Calculated properties

Formula; Symmetry; System; Functional; Remark; Principal ¹³C hyperfine value (smallest in size) [MHz]; Principal ¹³C hyperfine value (middle in size) [MHz]; Principal ¹³C hyperfine value (largest in size) [MHz]; Core-polarization part of the isotropic ¹³C hyperfine coupling [MHz]
4H-SiC; P63mc; interstitial O next to interstitial O, 4H polytype, charge -1, spin 1/2, about C1 symmetry, nucleus: C with 4 Si at 1.84 to 2.00 Å and 1 O at 2.10 Å, with the most spin; DFT-HSE06; this charge is never the stable one; 42.8; 44.3; 160; -43.8